Computed values

HSE predicts that Cl on O's site in amorphous InGaZnO4 of low density (5.24 g/cm³) (at an O site originally bonded to Ga at 1.86 Å, Ga at 1.90 Å, Zn at 2.03 Å, Zn at 2.27 Å, Fermi level at the conduction band minimum, against ½Cl2 and ½O2) (remark: a learned potential made the glass; not checked against measurements; one site in one model; the ion has left its site, so it's more like an interstitial near a neutral vacancy; a lower form of another sort isn't counted) has a formation energy in charge state -1 of 2.53 eV.

PBEsol on HSE06 geometries predicts that a C_{O} center in α-quartz silicon dioxide (charge 0, spin 1, about C1 symmetry, nucleus: O with 2 Si at 1.60 to 1.61 Å, 2.77 Å from the atom with the most spin) has an isotropic ¹⁷O hyperfine constant A_iso of -5.10 MHz, a ¹⁷O dipolar hyperfine coupling T (A∥ = a_iso + 2T) of -1.95 MHz, a ¹⁷O quadrupole coupling constant of -4.72 MHz and a spin density integrated over the atom's Voronoi cell of 0.029 electrons.